{"compound": "O_i in a-InGaZnO4 (quench rate 270 K/ps)", "method": "HSE06 (relaxed in HSE06)", "remark": "a learned potential made the glass; not checked against measurements; it may sooner change its charge at most sites; a lower hop is often missed", "standard deviation over sites of the lowest single-hop barrier (charge 0, the O-O bond passes to another pair of O) [eV]": 0.21}